Simulation summary

Within DFT (r2SCAN), Cu₂PbY₂ (P4/mbm, #127) is found to have a magnetization M of 0.00 Bohr magnetons per atom. Within DFT (r2SCAN), Al₄AuRu₃ (Pmmm, #47) is found to have a magnetization M of 0.00 Bohr magnetons per atom. LiMn₃O₆ (I4₁/amd, #141) was studied in DFT (r2SCAN), where its magnetization M equals 0.00 Bohr magnetons per atom. Bi₂SrZn (I4/mmm, #139) was studied in revTPSS, where its magnetization M equals 0.00 Bohr magnetons per atom. Within DFT (r2SCAN), Gd₂Ge₂In (P4/mbm, #127) is found to have a magnetization M of 0.00 Bohr magnetons per atom. FeNbO₄ (C2/m, #12) was studied in hybrid DFT (HSE06), where its magnetization M equals 0.00 Bohr magnetons per atom. GaSiTe (R-3m) was studied in r²SCAN+rVV10, where its magnetization M equals 0.00 Bohr magnetons per atom. ScInN2 (Pna21) was studied in hybrid DFT (HSE06), where its magnetization M equals 0.00 Bohr magnetons per atom.